Calculated properties

SevenNet-0 (machine-learned potential) gives CuAu-ordered GaP0.5As0.5 in No. 115 a c44 of 35.02 GPa, a Poisson's ratio (Voigt–Reuss–Hill average) of 0.309, a H_V (empirical estimate) of 4.488 GPa, an isotropic aggregate V_P of 4.839 km/s, a transverse sound velocity v_t of the polycrystalline aggregate of 2.542 km/s and a Debye temperature Θ_D from the average sound velocity of 301.4 K.
GFN1-xTB (tight binding) predicts that AlGa2As3 in No. 156 has a c44 of 25.21 GPa.
SevenNet-0 (machine-learned potential) predicts that Hf2PbBaO6 in No. 123 has a c44 of 74.09 GPa, a Poisson's ratio (Voigt–Reuss–Hill average) of 0.276, an isotropic aggregate V_P of 5.566 km/s, a transverse sound velocity v_t of the polycrystalline aggregate of 3.098 km/s and a Debye temperature Θ_D from the average sound velocity of 420.2 K.
Stillinger-Weber (force field) gives Hg3S2Se in No. 157 a c44 of 20.08 GPa, a Poisson's ratio (Voigt–Reuss–Hill average) of 0.341, an isotropic aggregate V_P of 3.412 km/s, a transverse sound velocity v_t of the polycrystalline aggregate of 1.678 km/s and a Debye temperature Θ_D from the average sound velocity of 189.1 K.
MACE-MPA-0 (machine-learned potential) gives ordered Hf0.6Zr0.4O2 in No. 139 a c44 of 48.61 GPa, a Poisson's ratio (Voigt–Reuss–Hill average) of 0.323, an isotropic aggregate V_P of 6.491 km/s, a transverse sound velocity v_t of the polycrystalline aggregate of 3.317 km/s and a Debye temperature Θ_D from the average sound velocity of 495.9 K.
GFN1-xTB (tight binding) gives BN in P-6m2 a c44 of 0.40 GPa.
EAM (force field) gives Co6MoTa in No. 123 a c44 of 109.0 GPa, a Poisson's ratio (Voigt–Reuss–Hill average) of 0.363, an isotropic aggregate V_P of 4.914 km/s, a transverse sound velocity v_t of the polycrystalline aggregate of 2.277 km/s and a Debye temperature Θ_D from the average sound velocity of 331.1 K.
PET-MAD-S 1.6+D3(BJ) (machine-learned potential) gives rhombohedral Sb2Se3 a c44 of 23.95 GPa.
MACE-MPA-0+D3(BJ) (machine-learned potential) gives Cd2HgZn3Te6 in P3m1 a c44 of 11.67 GPa.
PET-MAD-S 1.6+D3(BJ) (machine-learned potential) predicts that BeCdSSe in No. 156 has a c44 of 22.32 GPa, a Poisson's ratio (Voigt–Reuss–Hill average) of 0.326, an isotropic aggregate V_P of 4.565 km/s, a transverse sound velocity v_t of the polycrystalline aggregate of 2.317 km/s and a Debye temperature Θ_D from the average sound velocity of 282.0 K.
PET-MAD-S 1.6 (machine-learned potential) gives WTiCs2Br6 in No. 164 a c44 of 17.68 GPa, a Poisson's ratio (Voigt–Reuss–Hill average) of 0.256, an isotropic aggregate V_P of 2.609 km/s, a transverse sound velocity v_t of the polycrystalline aggregate of 1.494 km/s and a Debye temperature Θ_D from the average sound velocity of 158.2 K.
GFN1-xTB (tight binding) predicts that AlIn2P3 in No. 119 has a c44 of 35.60 GPa, a Poisson's ratio (Voigt–Reuss–Hill average) of 0.325, a H_V (empirical estimate) of 4.204 GPa, an isotropic aggregate V_P of 5.218 km/s, a transverse sound velocity v_t of the polycrystalline aggregate of 2.659 km/s and a Debye temperature Θ_D from the average sound velocity of 305.1 K.